First-principles data

formula	system	theory	remark	minimum interatomic distance to Ge [angstrom]
one Ge interstitial in porous carbon-doped oxide (SiCOH) with a methyl-to-Si ratio of 2/3	charge +1, mean over cells' lowest sites	r²SCAN	this method missed its lab check; the glass is a bond-switching model	2.16